{"formula": "AlN(101̄0) surface with one OH on every surface Al atom and one H on every surface N atom", "case": "etch step *Al + *NH + HCl(g) + H2O(g) → *Al-Cl + *NH-H + H2O(g) (HCl splitting its H-Cl bond over Al and NH, with H2O as the proton's relay), 0.93 nm² cell", "xc": "r2SCAN+rVV10", "remark": "the surface is metastable, as it has a lower form", "change in the cell's outward dipole (after the step, with any gaseous product gone, from the surface before the step) [e Å]": -0.20}
{"formula": "Ge(111), with one H on each top Ge atom", "case": "etch step (*Ge)SiCl3 + HCl(g) → *GeH + SiCl4(g) (HCl breaking the last Si-Ge back bond), 1.25 nm² cell", "xc": "r2SCAN+rVV10", "change in the cell's outward dipole (at the transition state, from the surface before the step) [e Å]": -0.24, "Hirshfeld charge of the reacting Ge atom (at the transition state) [e]": 0.06, "Hirshfeld charge of the reacting Si atom (at the transition state) [e]": 0.31, "Hirshfeld charge of the reacting Cl atom (at the transition state) [e]": -0.19, "Hirshfeld charge of the reacting H atom (at the transition state) [e]": -0.03, "change in the cell's outward dipole (after the step, with any gaseous product gone, from the surface before the step) [e Å]": 0.19}
{"formula": "Si (001) 2x1 (clean surface)", "case": "reaction AlCl3(g) → AlCl2* + Cl* (dissociative adsorption; the two halves go to the two atoms of one dimer) at whichever two nearby dimer atoms give the lowest path (bare Si and bare Si), 2.36 nm² cell", "xc": "r2SCAN+rVV10", "change in the cell's outward dipole (with the products adsorbed, from the surface before the step) [e Å]": -0.24}
{"formula": "hydroxylated α-Al2O3(0001), with 15.3 bridging OH per nm²", "case": "reaction O-H* + Si(NMe2)4 → O-Si(NMe2)3* + HNMe2 (first ligand exchange), 1.37 nm² cell", "xc": "r2SCAN+rVV10", "change in the cell's outward dipole (after the step, with any gaseous product gone, from the surface before the step) [e Å]": 0.01}
{"formula": "α-cristobalite SiO2(101) with 4.9 single silanols per nm²", "case": "reaction O-AlMe(OiPr)* + OH → O-Al(OiPr)(CH2)* + H2O (hydrogen abstraction by a radical; following O-H* + AlMe2(OiPr) → O-AlMe(OiPr)* + CH4; the grafted Al is bonded to one O and one OH of the surface), 1.63 nm² cell", "xc": "r2SCAN+rVV10", "change in the cell's outward dipole (after the step, with any gaseous product gone, from the surface before the step) [e Å]": 0.08}
{"formula": "hydroxylated c-In₂O₃(111) (bixbyite) with 3.4 bridging OH per nm²", "case": "etch step *In + *OH + HF(g) + NH3(g) → *In-F + H2O(g) + NH3(g) (HF turning OH into H2O, with NH3 as the proton's relay), 1.78 nm² cell", "xc": "r2SCAN+rVV10", "remark": "the saddle covers only a later part of the step", "change in the cell's outward dipole (at the transition state, from the surface before the step) [e Å]": 0.24}
{"formula": "otherwise clean GaP(110)", "case": "reaction AsH2C(CH3)3(g) + CH3* → AsHC(CH3)3* + CH4(g) (exchange with a surface group; the molecule's H atom bonds to the surface group's C atom, and the rest of the molecule stays on the surface) at a surface Ga atom, a neighbouring P bears H, 1.25 nm² cell", "xc": "r2SCAN+rVV10", "change in the cell's outward dipole (at the transition state, from the surface before the step) [e Å]": 0.45, "change in the cell's outward dipole (after the step, with any gaseous product gone, from the surface before the step) [e Å]": 0.06}
{"formula": "(100)-oriented Si₀.₅Ge₀.₅ with a 2×1 surface whose dimer atoms each carry one Cl", "case": "etch step (*Ge)2(*GeCl)SiCl + Cl2(g) → (*Ge)(*GeCl)SiCl2 + *GeCl (Cl2 breaking the Si-Ge back bond), at the Si that starts bonded to Cl at 2.04, Ge at 2.38, Ge at 2.39 and Ge at 2.46 Å, whose 2.39 Å bond breaks, 1.22 nm² cell", "xc": "r2SCAN+rVV10", "remark": "one random arrangement of the alloy", "change in the cell's outward dipole (after the step, with any gaseous product gone, from the surface before the step) [e Å]": 0.02}
{"formula": "clean InP(110)", "case": "reaction As(CH3)3(g) → As(CH3)2* + CH3* (dissociative adsorption; As(CH3)2 goes to the P atom and CH3 to the In atom) at two bonded surface atoms (bare In and bare P), 1.47 nm² cell", "xc": "r2SCAN+rVV10", "change in the cell's outward dipole (at the transition state, from the surface before the step) [e Å]": 0.55, "change in the cell's outward dipole (with the products adsorbed, from the surface before the step) [e Å]": 0.33}